First-principles data

1. Ca₂TeO₅ (space group C2/c, monoclinic), electrons in the conduction band: HSE06 with spin–orbit coupling S at carrier concentration 1e+18 cm⁻³ and T = 600 K -504 μV/K, S at carrier concentration 1e+19 cm⁻³ and T = 600 K -309 μV/K, S at carrier concentration 1e+20 cm⁻³ and T = 600 K -133 μV/K
2. Cu₂ZnSiS₄ (space group Pmn2₁, orthorhombic), p-type transport: HSE06 with spin–orbit coupling S at carrier concentration 1e+18 cm⁻³ and T = 600 K 625 μV/K, S at carrier concentration 1e+19 cm⁻³ and T = 600 K 428 μV/K, S at carrier concentration 1e+20 cm⁻³ and T = 600 K 242 μV/K, S at carrier concentration 1e+21 cm⁻³ and T = 600 K 114 μV/K
3. barium gold scandium selenide BaAuScSe₃ (space group P2₁/m, monoclinic), p-type transport: HSE06 with spin–orbit coupling S at carrier concentration 1e+18 cm⁻³ and T = 600 K 541 μV/K, S at carrier concentration 1e+19 cm⁻³ and T = 600 K 345 μV/K, S at carrier concentration 1e+20 cm⁻³ and T = 600 K 166 μV/K, S at carrier concentration 1e+21 cm⁻³ and T = 600 K 29 μV/K
4. Ba₄OCl₆ (space group P6₃mc, hexagonal), electrons in the conduction band: r2SCAN with spin–orbit coupling S at carrier concentration 1e+18 cm⁻³ and T = 600 K -657 μV/K, S at carrier concentration 1e+19 cm⁻³ and T = 600 K -460 μV/K, S at carrier concentration 1e+20 cm⁻³ and T = 600 K -276 μV/K, S at carrier concentration 1e+21 cm⁻³ and T = 600 K -126 μV/K
5. Ag2S (space group Cmcm), holes: HSE06 with spin–orbit coupling S at carrier concentration 1e+18 cm⁻³ and T = 600 K 719 μV/K, S at carrier concentration 1e+19 cm⁻³ and T = 600 K 521 μV/K, S at carrier concentration 1e+20 cm⁻³ and T = 600 K 324 μV/K, S at carrier concentration 1e+21 cm⁻³ and T = 600 K 145 μV/K
6. palladium tin sulfide PdSnS (space group Pca2₁, orthorhombic), p-type transport: r2SCAN with spin–orbit coupling (remark: The undoped crystal's own electrons and holes change the coefficient by 10 μV/K or more up to 10¹⁹ per cm³ at 300 K, up to 10²⁰ at 600 K and up to 10²⁰ at 900 K, and the second set's often at heavier doping and lower temperature too. Those values, of which some even have their sign reversed, hang on the gap, and on giving electrons and holes the same relaxation time. r2SCAN usually makes a gap too narrow. HSE06 gives these bands a gap of 0.33 eV) S at carrier concentration 1e+18 cm⁻³ and T = 600 K -72 μV/K, S at carrier concentration 1e+19 cm⁻³ and T = 600 K 14 μV/K, S at carrier concentration 1e+20 cm⁻³ and T = 600 K 246 μV/K, S at carrier concentration 1e+21 cm⁻³ and T = 600 K 104 μV/K
7. CsZn₂HP₂O₈ (space group Cmce, orthorhombic), electrons in the conduction band: r2SCAN with spin–orbit coupling S at carrier concentration 1e+18 cm⁻³ and T = 600 K -499 μV/K, S at carrier concentration 1e+19 cm⁻³ and T = 600 K -303 μV/K, S at carrier concentration 1e+20 cm⁻³ and T = 600 K -128 μV/K
8. sodium tin oxide Na₄SnO₃ (space group Cc, monoclinic), electrons in the conduction band: r2SCAN with spin–orbit coupling S at carrier concentration 1e+18 cm⁻³ and T = 600 K -647 μV/K, S at carrier concentration 1e+19 cm⁻³ and T = 600 K -449 μV/K, S at carrier concentration 1e+20 cm⁻³ and T = 600 K -252 μV/K, S at carrier concentration 1e+21 cm⁻³ and T = 600 K -83 μV/K
9. zinc sulfide ZnS₂ (space group Pa-3, cubic), electrons in the conduction band: HSE06 with spin–orbit coupling S at carrier concentration 1e+18 cm⁻³ and T = 600 K -680 μV/K, S at carrier concentration 1e+19 cm⁻³ and T = 600 K -482 μV/K, S at carrier concentration 1e+20 cm⁻³ and T = 600 K -288 μV/K, S at carrier concentration 1e+21 cm⁻³ and T = 600 K -118 μV/K
10. rubidium palladium sulfide Rb₂Pd₃S₄ (space group Fmmm, orthorhombic), electrons in the conduction band: HSE06 with spin–orbit coupling S at carrier concentration 1e+18 cm⁻³ and T = 600 K -706 μV/K, S at carrier concentration 1e+19 cm⁻³ and T = 600 K -508 μV/K, S at carrier concentration 1e+20 cm⁻³ and T = 600 K -312 μV/K, S at carrier concentration 1e+21 cm⁻³ and T = 600 K -125 μV/K
11. thorium arsenide ThAs₂ (space group Pnma, orthorhombic), p-type transport: r2SCAN with spin–orbit coupling (remark: The undoped crystal's own electrons and holes change the coefficient by 10 μV/K or more up to 10²⁰ per cm³ at 300 K, up to 10²⁰ at 600 K and up to 10²⁰ at 900 K, and the second set's often at heavier doping and lower temperature too. Those values hang on the overlap, and on giving electrons and holes the same relaxation time. r2SCAN can close a real gap. HSE06 gives these bands no gap) S at carrier concentration 1e+18 cm⁻³ and T = 600 K 27 μV/K, S at carrier concentration 1e+19 cm⁻³ and T = 600 K 30 μV/K, S at carrier concentration 1e+20 cm⁻³ and T = 600 K 58 μV/K, S at carrier concentration 1e+21 cm⁻³ and T = 600 K 51 μV/K
12. YAgCr2O8 (space group I-4), holes: r2SCAN with spin–orbit coupling (remark: The undoped crystal's own electrons and holes change the coefficient by 10 μV/K or more up to 10¹⁸ per cm³ at 900 K, and the second set's often at heavier doping and lower temperature too. Those values hang on the gap, and on giving electrons and holes the same relaxation time. r2SCAN usually makes a gap too narrow. HSE06 gives these bands a gap of 2.37 eV; The holes are so heavy that they may hop rather than move in bands, which the calculation assumes) S at carrier concentration 1e+18 cm⁻³ and T = 600 K 815 μV/K, S at carrier concentration 1e+19 cm⁻³ and T = 600 K 617 μV/K, S at carrier concentration 1e+20 cm⁻³ and T = 600 K 419 μV/K, S at carrier concentration 1e+21 cm⁻³ and T = 600 K 220 μV/K
13. tantalum vanadium oxide TaVO₅ (space group P2₁/c, monoclinic), electrons in the conduction band: r2SCAN with spin–orbit coupling S at carrier concentration 1e+18 cm⁻³ and T = 600 K -574 μV/K, S at carrier concentration 1e+19 cm⁻³ and T = 600 K -378 μV/K, S at carrier concentration 1e+20 cm⁻³ and T = 600 K -194 μV/K, S at carrier concentration 1e+21 cm⁻³ and T = 600 K -40 μV/K
14. Cu2Ga2Te3Se (space group C2), holes: r2SCAN with spin–orbit coupling (remark: The undoped crystal's own electrons and holes change the coefficient by 10 μV/K or more up to 10¹⁹ per cm³ at 900 K, and the second set's often at heavier doping and lower temperature too. Those values hang on the gap, and on giving electrons and holes the same relaxation time. r2SCAN usually makes a gap too narrow. HSE06 gives these bands a gap of 1.19 eV) S at carrier concentration 1e+18 cm⁻³ and T = 600 K 546 μV/K, S at carrier concentration 1e+19 cm⁻³ and T = 600 K 359 μV/K, S at carrier concentration 1e+20 cm⁻³ and T = 600 K 183 μV/K, S at carrier concentration 1e+21 cm⁻³ and T = 600 K 78 μV/K
15. bismuth tantalum oxide BiTa₃O₉ (space group P2₁/m, monoclinic), electrons in the conduction band: HSE06 with spin–orbit coupling S at carrier concentration 1e+18 cm⁻³ and T = 600 K -781 μV/K, S at carrier concentration 1e+19 cm⁻³ and T = 600 K -583 μV/K, S at carrier concentration 1e+20 cm⁻³ and T = 600 K -385 μV/K, S at carrier concentration 1e+21 cm⁻³ and T = 600 K -190 μV/K
16. CaAgP (space group P-62m), holes: HSE06 with spin–orbit coupling S at carrier concentration 1e+18 cm⁻³ and T = 600 K 164 μV/K, S at carrier concentration 1e+19 cm⁻³ and T = 600 K 183 μV/K, S at carrier concentration 1e+20 cm⁻³ and T = 600 K 69 μV/K
17. terbium iridium boride TbIr₃B₂ (space group P6/mmm, hexagonal), p-type transport: HSE S at carrier concentration 1e+18 cm⁻³ and T = 600 K -10 μV/K, S at carrier concentration 1e+19 cm⁻³ and T = 600 K -10 μV/K, S at carrier concentration 1e+20 cm⁻³ and T = 600 K -10 μV/K, S at carrier concentration 1e+21 cm⁻³ and T = 600 K -9 μV/K
18. magnesium gallium oxide MgGa₄O₇ (space group C2/c, monoclinic), electrons in the conduction band: HSE06 with spin–orbit coupling S at carrier concentration 1e+18 cm⁻³ and T = 600 K -444 μV/K, S at carrier concentration 1e+19 cm⁻³ and T = 600 K -251 μV/K, S at carrier concentration 1e+20 cm⁻³ and T = 600 K -92 μV/K
19. hafnium copper germanide HfCuGe (space group I4/mmm, tetragonal), electrons in the conduction band: r2SCAN with spin–orbit coupling (remark: The undoped crystal's own electrons and holes change the coefficient by 10 μV/K or more up to 10²¹ per cm³ at 300 K, up to 10²¹ at 600 K and up to 10²¹ at 900 K, and the second set's often at heavier doping and lower temperature too. Those values, of which some even have their sign reversed, hang on the overlap, and on giving electrons and holes the same relaxation time. HSE06 gives these bands no gap) S at carrier concentration 1e+18 cm⁻³ and T = 600 K 0 μV/K, S at carrier concentration 1e+19 cm⁻³ and T = 600 K 0 μV/K, S at carrier concentration 1e+20 cm⁻³ and T = 600 K 0 μV/K, S at carrier concentration 1e+21 cm⁻³ and T = 600 K 0 μV/K
20. ordered Ga₀.₅Al₀.₅BO₃ (space group R-3, rhombohedral), electrons in the conduction band: r2SCAN with spin–orbit coupling S at carrier concentration 1e+18 cm⁻³ and T = 600 K -612 μV/K, S at carrier concentration 1e+19 cm⁻³ and T = 600 K -414 μV/K, S at carrier concentration 1e+20 cm⁻³ and T = 600 K -222 μV/K, S at carrier concentration 1e+21 cm⁻³ and T = 600 K -69 μV/K
21. ordered Ba₀.₅Sr₀.₅CuSeF (space group P4mm, tetragonal), p-type transport: r2SCAN with spin–orbit coupling S at carrier concentration 1e+18 cm⁻³ and T = 600 K 680 μV/K, S at carrier concentration 1e+19 cm⁻³ and T = 600 K 482 μV/K, S at carrier concentration 1e+20 cm⁻³ and T = 600 K 288 μV/K, S at carrier concentration 1e+21 cm⁻³ and T = 600 K 110 μV/K
22. rubidium aluminum fluoride RbAlF₄ (space group P4/mbm, tetragonal), electrons in the conduction band: r2SCAN with spin–orbit coupling S at carrier concentration 1e+18 cm⁻³ and T = 600 K -494 μV/K, S at carrier concentration 1e+19 cm⁻³ and T = 600 K -299 μV/K, S at carrier concentration 1e+20 cm⁻³ and T = 600 K -124 μV/K
23. yttrium magnesium palladium oxide Y₂MgPdO₆ (space group P2₁/c, monoclinic), p-type transport: HSE06 with spin–orbit coupling S at carrier concentration 1e+18 cm⁻³ and T = 600 K 770 μV/K, S at carrier concentration 1e+19 cm⁻³ and T = 600 K 571 μV/K, S at carrier concentration 1e+20 cm⁻³ and T = 600 K 375 μV/K, S at carrier concentration 1e+21 cm⁻³ and T = 600 K 188 μV/K
24. ordered Ag₂Te₀.₇₅Se₀.₂₅ (space group P1, triclinic), p-type transport: r2SCAN with spin–orbit coupling (remark: The undoped crystal's own electrons and holes change the coefficient by 10 μV/K or more up to 10¹⁹ per cm³ at 600 K and up to 10²⁰ at 900 K, and the second set's often at heavier doping and lower temperature too. Those values, of which some even have their sign reversed, hang on the gap, and on giving electrons and holes the same relaxation time. r2SCAN usually makes a gap too narrow. HSE06 gives these bands a gap of 0.56 eV) S at carrier concentration 1e+18 cm⁻³ and T = 600 K -91 μV/K, S at carrier concentration 1e+19 cm⁻³ and T = 600 K 304 μV/K, S at carrier concentration 1e+20 cm⁻³ and T = 600 K 242 μV/K, S at carrier concentration 1e+21 cm⁻³ and T = 600 K 72 μV/K